Simulation summary

formula, system, theory, remark, IE_ad [eV]
gaseous MnCp(OH2), name: aqua(cyclopentadienyl)manganese, ωB97M-V//ωB97X-D3(BJ), not checked against measurements, 5.14